First-principles data

The (110) surface of YAg8 (space group I4/mmm) (18.6 Å film) was studied in r²SCAN, where its mean distance to the nearest neighbour equals 2.897 Å, its distance between the film's outermost nuclei equals 16.89 Å and its shortest distance between two atoms equals 2.871 Å.
Within Stillinger-Weber (force field), Cd4ZnSeTe4 (space group R3m) is found to have a shear modulus (Hill average) of 21.68 GPa, a Young's modulus (Hill average) of 56.38 GPa, an elastic constant C11 of 80.63 GPa, an elastic constant C12 of 33.38 GPa, an elastic constant C13 of 29.29 GPa and an elastic constant C33 of 78.34 GPa.
The (001) surface plane of monoclinic RuAsTe (space group P21/c) (t_film = 11.7 Å) was studied in DFT-LDA (remark: doubtful), where its work function equals 4.87 eV.
Within r²SCAN, rhombohedral Al3Ga2As2Sb3 (space group R3m) is found to have a lattice constant a of 4.225 Å, a lattice constant c of 51.73 Å, a density of 4.582 g/cm³, a mean distance to the nearest neighbour of 2.550 Å and a shortest distance between two atoms of 2.462 Å.
Within MS-PBEl, a Ni-for-Ir substitution in tetragonal Al4IrYSi2 (space group P4/mmm) (1 of 4 replaced) is found to have a density of states within about 0.4 eV of the Fermi level of 0.304 states/eV per atom.
The (010) surface of La5P4As (space group Immm) (12.0 Å film) was studied in GGA-PBEsol, where its surface energy equals 0.68 J/m².
Within r²SCAN, a neutral Ir-on-Ti antisite defect in hexagonal Al3IrTi2 (space group P63/mmc) (supercell of 36 atoms) is found to have a density of states within about 0.4 eV of the Fermi level of 0.668 states/eV per atom, a spin polarisation near the Fermi level of 9.85 %, a net spin moment of the cell of 5.914 μB and a largest spin moment on one atom of 0.783 μB.
Within BLYP+D3(BJ), the (010) surface of CaAs2 (space group P21/m) (5.7 Å film) is found to have a work function of 3.30 eV.